Calculated properties

C11b NbSi2, +2.25% shear strain between [100] and [001]
functional: HSE06
calculated bandgap: 0.00 eV
measured: unstrained NbSi2 (phase not stated): band gap 0 eV (metallic, no gap)

hexagonal CY [P6_3/mmc, hexagonal]
functional: HSE06
calculated bandgap: 0.00 eV

rhombohedral As2Ba3Be3H3P [R3, rhombohedral], +0.8% biaxial strain in the (10-10) plane
functional: TASK
calculated bandgap: 2.39 eV

Sc2Zn2SiGe [P-6m2]
functional: PBEsol
calculated bandgap: 0.00 eV

cubic IrTi7 [Fm-3m, cubic]
functional: HSE06
calculated bandgap: 0.00 eV

monoclinic C6H15N3O7 [P2_1, monoclinic], at 0.5 GPa
functional: HSE06+D3(BJ)
calculated bandgap: 5.46 eV

NaSrHgBi [F-43m], -3% biaxial strain in the (001) plane
functional: GLLB-SC
calculated bandgap: 0.94 eV

monoclinic CdI6Mg2 [C2/m, monoclinic], at 8 GPa
functional: DSH
calculated bandgap: 3.59 eV

hexagonal Al2B6Cd [P6/mmm, hexagonal]
functional: AM05
calculated bandgap: 0.00 eV

tetragonal BCuHgTe4Zn [I-4, tetragonal]
functional: PBE0
calculated bandgap: 1.71 eV

triclinic CuMnO2 [P-1, triclinic], +1% uniaxial strain along [100]
functional: r2SCAN
calculated bandgap: 0.74 eV

cubic SrSnO3 [Pm-3m], +3% biaxial strain in the (111) plane, other dimensions held
functional: HSE06
remark: doubtful: two programs disagree under PBEsol
calculated bandgap: 2.30 eV
measured: unstrained SrSnO3 (perovskite, Pnma): optical gap 4.06 eV

rhombohedral CrMoN7Ti5 [R3m, rhombohedral], on the lattice of CrTi5HfN7
functional: HSE06
calculated bandgap: 0.00 eV

orthorhombic Au2CuIn [Pmmn, orthorhombic]
functional: HSE06
calculated bandgap: 0.00 eV

trigonal Au2CoInSn [P3m1, trigonal]
functional: PBEsol+DMFT
calculated bandgap: 0.00 eV

trigonal As6BiRb3Se12 [P-3, trigonal], on the lattice of K3BiAs6Se12
functional: HSE06
calculated bandgap: 2.25 eV